According to r2SCAN+rVV10, triclinic C14H20CoN18S2 (space group P-1) has a bulk modulus B of 14 GPa.
At the r2SCAN meta-GGA level, the 193Ir Mössbauer spectrum of CrIrO4 (space group P2/c) shows an Ir isomer shift δ (vs. Ir metal) of -0.60 mm/s.
At the r2SCAN+rVV10 level, Tl2PaSb2S6 (space group C2/m) shows a magnetic polarization J of 0.038 T.
According to r2SCAN+rVV10, tetragonal SrLa4Te5 (space group I4/mmm) has a reflectivity for light of wavelength 450 nm of 14 %, a reflectivity for light of wavelength 550 nm of 12 %, a reflectivity for light of wavelength 633 nm of 23 % and a reflectivity for light of wavelength 650 nm of 23 %.
According to r2SCAN meta-GGA, orthorhombic MoIr2Pt (space group Ama2) has a mean Bader basin volume V_Bader of Mo of 11.8 Å³, a mean Bader basin volume V_Bader of Ir of 15.6 Å³ and a mean Bader basin volume V_Bader of Pt of 15.7 Å³.
At the r2SCAN+rVV10 shifted to the HSE06 gap level, monoclinic C13H9BrN4 (space group Cc) shows a lowest photon energy with direct absorption coefficient α_dir ≥ 1 μm⁻¹ of 3.76 eV, a computed absorption onset energy minus bandgap of 0.01 eV, a lowest photon energy with direct absorption coefficient α_dir ≥ 10 μm⁻¹ of 3.77 eV, a direct absorption coefficient at 589 nm of 0.00 per μm and an ideal solar cell efficiency η (thickness L = 0.5 μm, direct absorption) of 0.4 %.
According to r2SCAN+rVV10, K3ScCl6 (space group R-3) has an average QTAIM charge of K of 0.87 e, an average QTAIM charge of Sc of 2.03 e and an average QTAIM charge of Cl of -0.77 e.
At the r2SCAN+rVV10 level, rhombohedral KNaB2Cl8 (space group R-3) shows a me* in the ab plane of 1.1 mₑ and a conduction-band effective mass along c of 2.3 mₑ.